Relaxed structures from a DFT study of Hf on Si's site near the interface of HfO2 on Si(001)

They can include metastable forms and reference structures, such as a clean host or a free molecule. Learned potentials proposed many of the starting structures, and made any amorphous part.

A periodic cell (H4Hf40O90Si103, charge +2), relaxed in r2SCAN:
237
Lattice="10.8885 0 0 0 10.8885 0 -0.3885 -0.5417 31.6355" pbc="T T T"
O 1.546 9.36 0.144
Si 7.845 8.618 0.246
O 1.198 4.111 0.329
Si 0.522 10.575 0.251
Si 2.431 3.062 0.537
Si 5.539 10.847 0.492
Si 0.014 5.203 0.643
Si 5.892 4.872 0.67
Si 2.606 8.196 0.681
Si 7.576 3.161 0.761
Si 1.305 1.31 1.792
Si 4.042 4.058 1.929
Si 1.286 6.732 1.923
Si 6.676 6.683 1.91
Si 4.088 9.538 1.873
Si 6.66 1.392 1.965
Si 9.37 4.057 1.97
Hf 8.361 8.377 2.826
Si 2.666 -0.026 3.213
Si 8.14 0.049 3.151
Si 10.75 2.61 3.204
Si 0.021 8.197 3.187
Si 5.297 2.686 3.336
Si 2.694 5.432 3.258
Si 5.353 8.133 3.281
Si 8.098 5.435 3.38
Si 1.291 4.009 4.532
Si 9.42 1.305 4.638
Si 1.299 9.519 4.616
Si 6.701 9.582 4.621
Si 3.945 1.333 4.653
Si 6.685 4.059 4.674
Si 3.992 6.791 4.662
Si 9.542 6.79 4.69
Si 5.32 -0.002 6.011
Si 10.795 -0.035 5.972
Si 2.595 2.698 5.991
Si 8.081 2.693 5.985
Si -0.013 5.359 5.979
Si 5.333 5.421 6.015
Si 2.63 8.158 5.99
Si 8.091 8.178 5.975
Si 1.237 1.339 7.334
Si 9.437 4.061 7.322
Si 6.713 6.802 7.316
Si 3.986 9.494 7.348
Si 6.714 1.34 7.355
Si 3.961 4.054 7.359
Si 1.281 6.777 7.351
Si 9.437 9.517 7.356
Si 2.611 -0.019 8.666
Si 8.054 -0.034 8.721
Si 5.329 2.689 8.706
Si 10.78 2.703 8.69
Si 2.616 5.412 8.733
Si 8.084 5.441 8.653
Si 5.345 8.14 8.691
Si 10.772 8.123 8.7
Si 9.419 1.356 10.047
Si 6.715 4.092 10.004
Si 1.266 9.503 10.021
Si 3.939 1.324 10.051
Si 1.234 4.046 10.08
Si 3.998 6.779 10.066
Si 9.41 6.762 10.066
Si 6.666 9.493 10.072
Si -0.082 -0.007 11.366
Si 5.273 -0.038 11.415
Si 2.59 2.674 11.433
Si 8.064 2.752 11.371
Si -0.121 5.408 11.441
Si 5.354 5.396 11.406
Si 2.613 8.15 11.389
Si 7.997 8.085 11.404
Si 6.618 1.435 12.647
Si 9.398 9.501 12.613
Si 1.285 6.773 12.748
Si 1.233 1.322 12.822
Si 3.981 4.036 12.752
Si 9.402 4.058 12.82
Si 6.663 6.726 12.838
Si 3.92 9.485 12.815
Si 8.017 0.046 13.822
Si -0.162 8.149 13.975
Si 2.68 5.413 14.115
Si 2.575 -0.035 14.215
Si -0.097 2.721 14.189
Si 5.305 2.694 14.157
Si 8.025 5.359 14.23
Si 5.247 8.077 14.162
Si 6.703 9.596 15.157
Si 9.257 1.323 15.312
Si 9.492 6.767 15.416
Si 1.149 9.418 15.448
Si 1.334 4.093 15.525
Si 3.985 1.306 15.58
Si 6.622 4.016 15.633
Si 3.944 6.725 15.658
Si 8.12 8.331 16.434
Si 10.336 10.593 16.55
Si 0.355 5.867 16.717
Si 2.001 7.616 16.674
Si 5.566 -0.021 16.755
Si 7.701 2.282 16.812
Si 2.921 2.961 16.901
Si 5.153 5.197 17.11
O 9.189 9.475 17.191
O 6.655 1.092 17.342
O 6.977 7.639 17.318
O 4.038 4.015 17.588
O 10.57 0.437 18.007
H 8.405 2.82 18
O 4.994 9.879 17.953
H 2.161 8.046 18.079
O -0.018 5.413 18.22
O 2.357 2.326 18.301
O 5.736 5.758 18.535
Hf 5.952 7.996 19.016
Hf 9.203 10.229 19.279
Hf 0.963 1.391 19.439
O 7.687 8.987 19.389
O 1.634 10.282 19.511
O 3.879 7.87 19.551
Hf 3.636 9.978 19.674
O 10.546 2.834 19.768
O 8.541 6.155 19.815
O 8.055 0.89 19.859
O 4.286 1.042 19.92
Hf 10.074 4.855 19.938
O 5.934 3.005 19.985
Hf 3.904 3.156 20.149
O 10.088 8.732 20.26
Hf 6.788 4.953 20.407
O 2.437 4.538 20.454
O 8.461 3.772 20.614
O 5.445 9.709 20.597
Hf 6.211 0.882 20.735
O 6.485 7.139 20.745
O 10.454 0.37 20.764
O 4.772 5.048 21.016
O 2.048 1.952 21.053
Hf 3.285 6.591 21.092
Hf 8.363 7.841 21.14
Hf 9.166 2.009 21.343
Hf 0.815 9.561 21.435
O 0.305 5.264 21.515
O 1.471 7.629 21.551
O 2.901 10.063 21.61
O 7.568 9.896 21.869
O 7.262 1.947 22.135
O 4.023 2.86 22.202
Hf 1.615 3.789 22.244
O 4.361 7.646 22.29
O 9.084 6.323 22.386
O -0.269 2.813 22.537
O 6.851 4.933 22.459
O 5.218 0.458 22.616
Hf 3.181 0.876 22.684
Hf 5.653 9.074 22.695
O 10.107 8.71 22.796
O 2.989 5.407 22.898
Hf 0.105 6.747 22.962
Hf 4.975 4.501 23.18
O 7.372 7.957 23.24
O 0.988 -0.305 23.261
O 9.158 0.77 23.375
O 1.995 2.228 23.648
Hf 8.571 9.748 23.677
Hf 6.746 1.489 24.036
O 0.807 5.024 24.025
Hf 7.767 5.999 23.973
Hf 0.161 1.463 24.052
O 1.576 7.699 24.319
O 3.248 -0.266 24.438
O 5.998 3.259 24.377
O 6.607 10.357 24.441
O 5.648 5.983 24.469
O 4.911 8.562 24.7
O 9.872 6.65 24.808
Hf 2.565 5.954 24.898
O 3.609 4.198 25.052
O 8.495 4.412 25.161
Hf 1.597 9.576 25.157
O 5.063 1.35 25.525
O 0.184 2.84 25.509
O 7.954 1.512 25.727
Hf 10.451 4.781 25.72
O 8.801 9.593 25.671
O 0.682 0.387 25.779
O 7.567 6.987 25.847
Hf 4.773 10.272 25.79
Hf 5.586 7.231 26.056
Hf 4.301 2.968 26.386
O 1.349 5.59 26.499
O 3.588 6.779 26.472
Hf 9.319 7.737 26.52
O 0.273 8.709 26.705
O 3.021 9.417 26.677
Hf 7.715 3.303 26.775
O 5.848 4.2 26.86
O 6.153 9.182 27.01
Hf 7.955 -0.104 27.236
Hf 0.403 1.817 27.323
O 2.42 2.674 27.322
O 9.695 3.361 27.324
O 9.85 5.976 27.481
O 4.411 0.335 27.876
O 9.764 0.463 27.851
O 7.046 1.74 27.964
Hf 2.207 6.588 28.058
O 5.972 6.756 28.115
O 8.838 8.873 28.181
O 1.358 0.177 28.542
Hf -0.14 9.652 28.574
Hf 3.027 9.879 28.599
O 4.647 2.959 28.728
O 7.755 4.359 28.694
O 3.58 5.282 28.709
Hf 5.772 4.891 28.827
O 1.593 8.394 28.93
Hf 9.986 4.595 28.986
O 6.914 -0.409 29.095
O 0.442 2.936 29.083
Hf 2.42 3.589 29.132
Hf 6.332 8.53 29.098
Hf 5.568 1.171 29.204
O 1.106 5.316 29.166
O 4.397 8.673 29.388
O 7.534 7.444 30.416
O 10.193 10.102 30.558
O 2.731 2.401 30.724
O 4.659 0.274 30.836
O 5.391 4.825 30.785
O 9.759 5.069 30.922
H 7.452 2.245 30.951
H 2.845 6.989 31.145
O 6.22 9.163 31.56

A periodic cell (H4Hf40O90Si103, charge +2), relaxed in r2SCAN:
237
Lattice="10.8885 0 0 0 10.8885 0 -0.3885 -0.5417 31.6355" pbc="T T T"
Si 7.539 8.079 0.071
O 1.2 4.141 0.221
O 1.01 8.977 0.223
Si 10.827 10.464 0.349
Si 5.418 10.58 0.334
Si 2.383 2.99 0.46
Si 7.469 3.074 0.702
Si 5.796 4.826 0.712
Hf 10.166 7.93 0.699
Si 2.374 8.068 0.718
Si 0.046 5.143 0.757
Si 1.22 1.203 1.624
Si 6.591 1.192 1.784
Si 3.929 9.431 1.804
Si 3.972 3.919 1.917
Si 9.313 3.926 1.9
Si 6.678 6.668 1.861
Si 1.243 6.62 2.198
Si 10.747 2.499 3.115
Si 2.56 10.821 3.132
Si 5.255 8.002 3.17
Si 7.915 -0.052 3.263
Si 5.255 2.512 3.292
Si 8.062 5.38 3.271
Si 10.627 8.086 3.327
Si 2.673 5.217 3.381
Si 9.399 1.2 4.547
Si 1.215 9.445 4.54
Si 6.646 9.35 4.53
Si 3.896 1.185 4.622
Si 1.187 3.86 4.575
Si 6.66 3.951 4.556
Si 3.952 6.698 4.643
Si 9.398 6.655 4.688
Si 8.015 2.589 5.923
Si 2.549 8.064 5.939
Si 5.295 10.734 5.944
Si 10.736 10.756 5.948
Si 2.554 2.564 5.976
Si 5.314 5.307 5.963
Si 10.772 5.267 5.968
Si 8.002 8.044 5.964
Si 1.192 1.224 7.323
Si 6.66 1.222 7.292
Si 9.387 3.932 7.3
Si 3.926 3.953 7.311
Si 1.22 6.672 7.313
Si 6.659 6.683 7.317
Si 3.933 9.383 7.303
Si 9.366 9.406 7.314
Si 2.576 -0.125 8.646
Si 8.037 5.325 8.64
Si 8.013 -0.121 8.688
Si 5.297 2.594 8.669
Si 10.738 2.601 8.678
Si 2.581 5.326 8.694
Si 5.282 8.032 8.671
Si 10.73 8.035 8.668
Si 3.907 1.235 10.019
Si 9.379 1.261 10.032
Si 1.201 3.963 10.048
Si 6.673 3.992 9.991
Si 9.376 6.67 10.034
Si 1.226 9.408 10.002
Si 6.621 9.405 10.034
Si 3.949 6.685 10.053
Si -0.11 -0.089 11.353
Si 5.248 -0.113 11.394
Si 2.565 2.599 11.407
Si 8.037 2.671 11.363
Si 5.323 5.317 11.394
Si 10.744 5.337 11.42
Si 7.968 8.009 11.373
Si 2.58 8.07 11.382
Si 6.592 1.36 12.638
Si 9.37 9.422 12.596
Si 3.951 3.963 12.737
Si 1.255 6.703 12.741
Si 1.211 1.253 12.801
Si 9.38 3.994 12.803
Si 6.639 6.66 12.815
Si 3.896 9.418 12.799
Si 8.004 -0.02 13.816
Si 10.707 8.094 13.975
Si 5.291 2.64 14.148
Si 2.662 5.353 14.105
Si 2.562 -0.089 14.207
Si -0.108 2.664 14.173
Si 8.012 5.312 14.218
Si 5.238 8.024 14.151
Si 6.687 9.548 15.16
Si 9.249 1.271 15.298
Si 9.47 6.725 15.417
Si 1.131 9.375 15.448
Si 1.314 4.045 15.517
Si 3.97 1.266 15.572
Si 6.605 3.98 15.62
Si 3.931 6.676 15.64
Si 8.124 8.312 16.454
Si 10.333 10.567 16.573
Si 0.342 5.83 16.712
Si 1.994 7.572 16.666
Si 5.563 -0.042 16.754
Si 7.703 2.254 16.791
Si 2.916 2.934 16.894
Si 5.149 5.175 17.113
O 9.187 9.456 17.21
O 6.659 1.067 17.327
O 6.981 7.626 17.34
O 4.035 3.988 17.579
O 10.57 0.428 18.021
H 8.416 2.796 17.972
O 4.995 9.88 17.964
H 2.174 7.986 18.074
O -0.022 5.403 18.221
O 2.336 2.317 18.288
O 5.721 5.751 18.534
Hf 5.954 8.022 19.026
Hf 9.193 10.267 19.316
O 7.687 9.016 19.397
Hf 0.963 1.423 19.463
O 1.649 10.32 19.546
O 3.89 7.923 19.566
Hf 3.655 10.033 19.71
O 10.551 2.868 19.783
O 8.566 6.189 19.846
O 8.058 0.943 19.889
O 4.304 1.096 19.925
O 5.952 3.044 20.022
Hf 10.095 4.891 19.968
Hf 3.916 3.206 20.174
O 10.087 8.784 20.307
Hf 6.809 4.988 20.434
O 2.459 4.596 20.462
O 8.481 3.81 20.638
O 5.471 9.771 20.617
O 6.497 7.159 20.739
O 10.458 0.415 20.791
Hf 6.22 0.956 20.779
O 4.795 5.095 21.041
O 2.062 2.014 21.061
Hf 3.312 6.653 21.117
Hf 8.361 7.884 21.164
Hf 9.18 2.053 21.38
O 0.33 5.33 21.538
Hf 0.835 9.626 21.474
O 1.5 7.694 21.562
O 2.929 10.119 21.643
O 7.621 9.952 21.875
O 7.281 2.004 22.196
O 4.036 2.921 22.22
Hf 1.639 3.86 22.264
O 4.403 7.708 22.297
O 9.126 6.394 22.42
O 6.89 4.958 22.488
O 5.222 0.519 22.644
O -0.253 2.884 22.551
Hf 3.184 0.942 22.719
Hf 5.676 9.163 22.708
O 3.012 5.479 22.918
O 10.167 8.789 22.857
Hf 0.153 6.827 22.987
Hf 4.989 4.569 23.196
O 7.394 8.012 23.23
O 1.035 -0.19 23.272
O 9.183 0.843 23.428
O 2.015 2.33 23.671
Hf 8.595 9.814 23.706
Hf 7.833 6.044 23.998
Hf 0.185 1.555 24.087
Hf 6.803 1.567 24.123
O 0.851 5.108 24.064
O 1.629 7.805 24.318
O 5.939 3.314 24.45
O 6.674 10.442 24.434
O 3.266 -0.121 24.497
O 5.723 6.053 24.452
O 4.913 8.704 24.672
O 9.944 6.727 24.848
Hf 2.597 6.066 24.933
O 3.678 4.346 25.096
Hf 1.631 9.67 25.205
O 8.552 4.498 25.267
O 0.215 2.946 25.537
O 5.173 1.408 25.649
O 8.835 9.698 25.717
O 0.722 0.497 25.803
O 7.995 1.625 25.816
Hf 10.542 4.906 25.776
O 7.648 7.134 25.791
Hf 4.755 10.364 25.851
Hf 5.653 7.342 25.966
Hf 4.471 3.123 26.392
O 3.661 6.937 26.439
Hf 9.384 7.851 26.542
O 1.428 5.755 26.572
O 0.329 8.805 26.682
O 3.018 9.572 26.755
Hf 7.861 3.372 26.922
O 6.037 4.274 26.99
O 6.164 9.249 27.003
Hf 8.014 -0.054 27.325
Hf 0.521 1.947 27.345
O 2.537 2.817 27.319
O 9.846 3.543 27.412
O 9.913 6.106 27.566
O 9.816 0.623 27.847
O 4.503 0.362 27.936
O 6.072 6.8 27.92
O 7.15 1.781 28.106
Hf 2.434 6.798 28.122
O 8.923 8.974 28.221
O 1.455 0.34 28.49
Hf -0.057 9.817 28.561
O 4.739 2.995 28.726
O 3.751 5.389 28.675
Hf 3.071 10.038 28.741
O 7.924 4.43 28.876
Hf 10.177 4.763 29.037
Hf 5.959 5.076 28.968
Hf 6.156 8.502 29.016
O 1.595 8.569 29.007
O 6.887 -0.447 29.143
O 0.588 3.106 29.108
Hf 2.603 3.705 29.132
O 4.2 8.368 29.09
O 1.264 5.496 29.217
Hf 5.636 1.227 29.259
O 6.827 6.869 30.236
O 10.378 10.325 30.441
O 4.456 -0.103 30.616
O 2.783 2.396 30.689
O 5.191 4.645 30.803
H 7.314 2.19 30.871
O 9.926 5.542 31.141
H 2.534 6.827 31.166
O 6.123 8.886 31.444

A periodic cell (H4Hf40O90Si103, charge +1, net moment 1 μB), relaxed in r2SCAN:
237
Lattice="10.8885 0 0 0 10.8885 0 -0.3885 -0.5417 31.6355" pbc="T T T"
Si 7.805 8.434 0.172
O 0.954 8.945 0.171
O 1.252 4.225 0.287
Si 5.39 10.688 0.324
Si 2.384 3.069 0.529
Si 2.307 8.085 0.614
Si 7.455 3.177 0.686
Si 5.85 4.997 0.705
Si -0.003 5.223 0.671
Hf 10.239 9.755 0.854
Si 1.052 1.285 1.702
Si 3.874 9.479 1.71
Si 6.609 1.282 1.774
Si 6.791 6.863 1.804
Si 4.012 4.039 1.931
Si 9.303 4.041 1.893
Si 1.191 6.684 2.063
Si 8.204 10.785 2.939
Si 2.544 -0.026 3.094
Si 5.296 8.145 3.106
Si 10.716 2.671 3.185
Si 8.068 5.511 3.248
Si 10.71 8.205 3.216
Si 5.301 2.61 3.259
Si 2.652 5.366 3.321
Si 6.74 9.533 4.389
Si 9.361 1.272 4.495
Si 6.68 4.067 4.538
Si 1.231 9.509 4.542
Si 3.894 1.291 4.555
Si 1.217 4.011 4.572
Si 3.986 6.809 4.572
Si 9.429 6.827 4.607
Si 5.348 -0.058 5.842
Si 10.741 -0.028 5.902
Si 2.567 2.661 5.942
Si 8.044 2.682 5.882
Si 5.322 5.415 5.926
Si 10.784 5.42 5.929
Si 2.603 8.151 5.919
Si 8.006 8.179 5.886
Si 6.665 1.328 7.245
Si 3.987 9.498 7.248
Si 1.203 1.317 7.286
Si 9.403 4.047 7.25
Si 3.94 4.053 7.278
Si 1.245 6.783 7.292
Si 6.682 6.798 7.261
Si 9.377 9.505 7.272
Si 2.603 -0.038 8.603
Si 8.02 -0.023 8.647
Si 5.311 2.686 8.636
Si 10.753 2.702 8.637
Si 8.051 5.426 8.6
Si 5.308 8.13 8.634
Si 10.741 8.138 8.641
Si 2.594 5.413 8.671
Si 3.922 1.324 9.991
Si 9.393 1.353 9.996
Si 1.216 4.046 10.027
Si 6.69 4.082 9.961
Si 3.972 6.775 10.022
Si 9.392 6.758 10.005
Si 1.249 9.499 9.974
Si 6.643 9.495 10.009
Si -0.097 -0.004 11.328
Si 8.05 2.751 11.34
Si 5.264 -0.03 11.371
Si 2.58 2.676 11.39
Si -0.134 5.414 11.399
Si 5.336 5.394 11.374
Si 2.593 8.145 11.36
Si 7.983 8.089 11.352
Si 6.614 1.433 12.628
Si 9.387 9.496 12.579
Si 3.97 4.031 12.731
Si 1.274 6.764 12.728
Si 1.226 1.328 12.788
Si 9.394 4.065 12.789
Si 6.656 6.729 12.799
Si 3.913 9.492 12.776
Si 8.014 0.04 13.813
Si -0.169 8.152 13.955
Si 2.671 5.402 14.112
Si 5.246 8.086 14.132
Si 2.58 -0.024 14.191
Si -0.098 2.731 14.167
Si 5.312 2.703 14.15
Si 8.023 5.372 14.213
Si 6.701 9.59 15.159
Si 9.26 1.333 15.295
Si 9.495 6.774 15.412
Si 1.15 9.428 15.422
Si 1.332 4.079 15.543
Si 4 1.307 15.575
Si 6.625 4.038 15.64
Si 3.948 6.737 15.634
Si 8.144 8.355 16.445
Si 10.367 -0.261 16.547
Si 0.357 5.87 16.727
Si 2.005 7.628 16.656
Si 5.582 -0.023 16.774
Si 7.711 2.292 16.806
Si 2.952 2.958 16.92
Si 5.157 5.24 17.126
O 9.214 9.509 17.196
O 6.684 1.086 17.334
O 7.034 7.693 17.388
O 4.033 4.064 17.557
O 10.635 0.458 18.011
H 8.434 2.815 17.991
O 5.025 9.894 18.007
H 2.188 8.07 18.057
O -0.015 5.432 18.243
O 2.461 2.27 18.329
O 5.71 5.842 18.56
Hf 5.975 7.999 19.071
Hf 9.27 10.244 19.276
Hf 1.029 1.415 19.484
O 7.716 9.037 19.465
O 3.875 7.851 19.6
O 1.683 10.299 19.551
Hf 3.661 9.971 19.717
O 10.615 2.863 19.824
O 5.993 3.203 19.808
O 8.558 6.193 19.846
O 8.105 0.875 19.923
Hf 10.098 4.87 19.973
O 4.47 0.983 20.102
O 10.143 8.748 20.25
Hf 4.068 3.116 20.251
Hf 6.813 4.971 20.448
O 2.524 4.472 20.48
O 8.504 3.789 20.674
O 5.439 9.571 20.653
O 10.504 0.385 20.775
Hf 6.35 0.583 20.923
O 6.514 7.202 20.864
O 2.144 1.921 21.1
O 4.82 5.044 21.115
Hf 3.239 6.497 21.076
Hf 8.451 7.848 21.164
Hf 9.191 2.013 21.391
O 0.379 5.273 21.517
Hf 0.856 9.579 21.483
O 1.488 7.631 21.572
O 2.942 10.049 21.661
O 7.53 9.934 21.952
O 7.26 1.905 22.186
O 4.248 2.755 22.286
Hf 1.634 3.756 22.264
O 9.142 6.313 22.405
O 4.272 7.514 22.357
O 6.911 4.926 22.503
O -0.238 2.817 22.583
Hf 5.638 8.826 22.675
O 5.322 0.218 22.823
Hf 3.283 0.835 22.763
O 10.102 8.711 22.764
O 3.007 5.319 22.924
Hf 0.157 6.746 23.004
O 1.001 -0.322 23.309
O 9.234 0.741 23.337
Hf 5.044 4.494 23.261
O 7.457 7.981 23.299
O 2.053 2.211 23.656
Hf 8.633 9.749 23.726
Hf 7.836 5.997 24.011
Hf 0.209 1.458 24.102
Hf 6.796 1.536 24.145
O 0.845 5.027 24.051
O 1.612 7.716 24.344
O 3.238 -0.283 24.507
O 6.192 3.348 24.493
O 5.706 6.053 24.462
O 5.061 8.691 24.679
O 9.949 6.677 24.837
Hf 2.615 5.969 24.928
O 6.848 -0.327 25.021
O 3.71 4.237 25.117
O 8.59 4.488 25.217
Hf 1.628 9.571 25.272
O 4.979 1.44 25.442
O 0.279 2.858 25.547
O 8.205 1.685 25.663
O 9.055 9.565 25.652
O 0.717 0.4 25.829
Hf 10.549 4.793 25.779
Hf 4.781 10.354 25.843
O 7.631 7.039 25.852
Hf 5.648 7.286 26.08
O 3.641 6.88 26.433
Hf 4.349 3.005 26.495
O 1.427 5.674 26.538
Hf 9.388 7.711 26.573
Hf 7.772 3.351 26.775
O 0.353 8.697 26.827
O 3.031 9.495 26.785
O 5.905 4.241 26.926
Hf 7.932 -0.142 27.067
O 6.142 9.162 27.059
Hf 0.407 1.829 27.375
O 2.465 2.716 27.387
O 9.763 3.39 27.358
O 9.899 5.975 27.517
O 6.945 1.677 27.748
O 9.752 0.468 27.831
O 4.436 0.39 27.867
Hf 2.351 6.71 28.12
O 6.046 6.747 28.059
O 8.872 8.872 28.184
O 1.333 0.22 28.622
O 3.66 5.306 28.648
Hf -0.124 9.666 28.609
O 7.821 4.311 28.749
O 4.724 2.979 28.786
Hf 3.079 9.963 28.778
Hf 5.868 4.934 28.895
Hf 10.062 4.627 29.037
O 6.935 -0.412 29.073
O 0.491 2.977 29.132
O 1.596 8.498 29.065
Hf 6.266 8.505 29.119
Hf 5.643 1.172 29.195
Hf 2.479 3.654 29.177
O 1.189 5.385 29.152
O 4.268 8.413 29.181
O 7.34 7.228 30.312
O 4.44 -0.042 30.551
O 2.743 2.397 30.735
O 9.946 10.327 30.68
H 7.262 2.338 30.826
O 5.27 4.859 30.793
O 9.809 5.182 30.935
H 2.562 6.874 31.088
Si 10.171 0.984 31.265
O 6.122 9.02 31.434

A periodic cell (H4Hf40O90Si103, charge +1, net moment 1 μB), relaxed in r2SCAN:
237
Lattice="10.8885 0 0 0 10.8885 0 -0.3885 -0.5417 31.6355" pbc="T T T"
Si 7.413 8.113 0.096
O 1.213 4.177 0.285
Si 5.323 10.634 0.3
Si 0.018 10.849 0.378
Si 2.454 3.126 0.511
O 0.68 9.231 0.625
Si 7.461 3.068 0.706
Si 5.832 4.857 0.702
Si 10.86 5.173 0.674
Si 2.087 8.252 0.774
Hf 9.607 8.919 1.446
Si 1.328 1.389 1.72
Si 6.579 1.178 1.783
Si 3.836 9.47 1.776
Si 9.299 3.957 1.901
Si 6.642 6.706 1.923
Si 4.022 4.03 1.982
Si 1.126 6.633 2.114
Si 8.095 10.64 2.996
Si 2.568 -0.019 3.179
Si 10.725 2.566 3.166
Si 5.206 8.083 3.183
Si 5.27 2.519 3.265
Si 2.622 5.323 3.346
Si 8.046 5.385 3.294
Si 10.756 7.952 3.565
Si 9.341 1.174 4.481
Si 6.653 9.449 4.486
Si 3.901 1.244 4.65
Si 1.181 3.934 4.584
Si 6.642 3.961 4.575
Si 3.923 6.747 4.646
Si 1.245 9.497 4.627
Si 9.326 6.643 4.787
Si 10.698 -0.083 5.944
Si 8.032 2.579 5.893
Si 5.31 10.759 5.933
Si 2.54 2.617 5.98
Si 5.291 5.339 5.953
Si 10.764 5.277 6.024
Si 2.575 8.104 5.995
Si 7.941 8.102 5.965
Si 1.169 1.266 7.319
Si 6.65 1.262 7.294
Si 9.363 3.929 7.314
Si 3.908 3.999 7.323
Si 1.203 6.719 7.338
Si 6.628 6.719 7.321
Si 3.951 9.442 7.331
Si 9.341 9.442 7.315
Si 2.563 -0.085 8.648
Si 8.023 5.352 8.633
Si 8 -0.083 8.692
Si 5.29 2.631 8.664
Si 10.731 2.624 8.697
Si 2.569 5.363 8.71
Si 5.277 8.066 8.692
Si 10.707 8.08 8.678
Si 3.895 1.279 10.021
Si 9.368 1.288 10.047
Si 6.66 4.026 9.997
Si 9.358 6.699 10.034
Si 1.214 9.448 10.009
Si 6.618 9.441 10.047
Si 1.189 3.997 10.061
Si 3.937 6.724 10.069
Si -0.116 -0.057 11.367
Si 5.24 -0.074 11.394
Si 2.562 2.634 11.417
Si 8.03 2.705 11.367
Si 5.315 5.348 11.403
Si 10.733 5.371 11.425
Si 7.961 8.037 11.381
Si 2.567 8.106 11.392
Si 6.589 1.393 12.645
Si 9.365 9.448 12.605
Si 1.208 1.288 12.812
Si 3.947 3.995 12.754
Si 9.375 4.027 12.811
Si 1.249 6.729 12.752
Si 6.633 6.688 12.825
Si 3.892 9.454 12.8
Si 7.997 0.008 13.82
Si 10.704 8.12 13.98
Si 2.656 5.376 14.125
Si 2.566 -0.055 14.21
Si -0.109 2.7 14.181
Si 5.298 2.674 14.16
Si 8.009 5.34 14.229
Si 5.23 8.054 14.151
Si 6.69 9.563 15.164
Si 9.245 1.304 15.296
Si 9.477 6.747 15.429
Si 1.137 9.401 15.44
Si 1.319 4.057 15.55
Si 3.987 1.287 15.578
Si 6.612 4.011 15.646
Si 3.931 6.709 15.65
Si 8.135 8.338 16.454
Si 10.354 -0.281 16.552
Si 0.345 5.849 16.729
Si 1.991 7.6 16.671
Si 5.574 -0.034 16.763
Si 7.706 2.271 16.808
Si 2.946 2.944 16.914
Si 5.154 5.218 17.131
O 9.202 9.494 17.197
O 6.676 1.069 17.334
O 7.014 7.67 17.379
O 4.04 4.032 17.569
O 10.613 0.46 18.003
H 8.43 2.799 17.989
O 5.007 9.884 17.98
H 2.161 8.03 18.077
O -0.023 5.428 18.244
O 2.437 2.269 18.314
O 5.713 5.814 18.558
Hf 5.968 8.016 19.062
Hf 9.245 10.268 19.279
O 7.714 9.037 19.439
Hf 1.008 1.431 19.475
O 1.673 10.317 19.534
O 3.882 7.875 19.574
Hf 3.656 9.998 19.698
O 10.601 2.882 19.8
O 8.547 6.202 19.836
O 8.091 0.908 19.918
O 6.006 3.133 19.892
Hf 10.093 4.887 19.98
O 4.426 1.015 20.058
Hf 4.04 3.136 20.228
O 10.133 8.774 20.241
Hf 6.815 4.97 20.443
O 2.519 4.507 20.453
O 5.457 9.637 20.607
O 8.504 3.803 20.666
O 10.493 0.407 20.765
O 6.506 7.224 20.845
Hf 6.317 0.704 20.908
O 2.13 1.957 21.078
O 4.82 5.063 21.077
Hf 3.238 6.53 21.051
Hf 8.444 7.866 21.145
Hf 9.193 2.031 21.393
O 0.39 5.307 21.503
O 1.491 7.662 21.528
Hf 0.859 9.608 21.462
O 2.954 10.065 21.638
O 7.528 10.005 21.929
O 7.274 1.961 22.208
O 4.218 2.799 22.26
Hf 1.644 3.795 22.251
O 4.287 7.55 22.318
O 9.158 6.341 22.382
O 6.921 4.945 22.487
O -0.233 2.864 22.557
Hf 5.648 8.882 22.614
Hf 3.264 0.864 22.742
O 5.311 0.281 22.791
O 10.12 8.755 22.757
O 3.009 5.371 22.893
Hf 0.174 6.789 22.977
Hf 5.035 4.542 23.226
O 7.469 8.018 23.232
O 1.03 -0.254 23.262
O 9.252 0.785 23.328
O 2.058 2.265 23.641
Hf 8.629 9.794 23.696
O 0.859 5.075 24.034
Hf 7.864 6.035 23.993
Hf 0.216 1.508 24.085
Hf 6.808 1.6 24.165
O 1.634 7.77 24.283
O 5.746 6.097 24.411
O 3.25 -0.217 24.485
O 6.118 3.394 24.502
O 5.085 8.762 24.613
O 9.973 6.716 24.811
Hf 2.615 6.032 24.904
O 6.878 -0.275 25.004
O 3.735 4.33 25.08
O 8.591 4.548 25.249
Hf 1.63 9.617 25.238
O 5.023 1.479 25.475
O 0.279 2.927 25.515
O 9.097 9.65 25.619
O 8.196 1.768 25.673
O 0.745 0.465 25.788
Hf -0.315 4.87 25.769
O 7.673 7.16 25.774
Hf 4.785 10.401 25.811
Hf 5.679 7.343 25.986
Hf 4.447 3.119 26.443
O 3.675 6.953 26.375
O 1.458 5.741 26.533
Hf 9.445 7.793 26.541
O 0.407 8.718 26.736
O 3.048 9.542 26.74
Hf 7.841 3.413 26.853
Hf 7.973 -0.09 27.049
O 5.999 4.321 26.966
O 6.114 9.207 27.023
Hf 0.485 1.928 27.338
O 2.55 2.833 27.327
O 9.839 3.505 27.373
O 9.933 6.068 27.526
O 9.777 0.601 27.747
O 7.019 1.717 27.813
O 4.476 0.411 27.86
O 6.106 6.798 27.931
Hf 2.446 6.832 28.095
O 8.902 8.982 28.128
O 1.434 0.338 28.444
O 3.756 5.409 28.627
Hf -0.102 9.833 28.551
Hf 3.06 10.044 28.724
O 4.772 3.024 28.751
O 7.879 4.366 28.806
Hf 10.207 4.726 29.036
Hf 5.961 5.059 28.955
O 4.18 8.352 29.035
Hf 6.149 8.513 29.016
O 1.588 8.606 29.03
O 6.893 -0.435 29.082
O 0.605 3.084 29.095
Hf 2.604 3.735 29.133
Hf 5.665 1.205 29.179
O 1.292 5.497 29.168
O 6.888 6.901 30.253
O 10.438 -0.461 30.427
O 4.396 -0.094 30.531
O 2.813 2.482 30.722
O 5.184 4.722 30.813
H 7.319 2.234 30.86
O 9.838 5.247 30.959
H 2.072 7.208 31.072
O 5.966 8.876 31.39
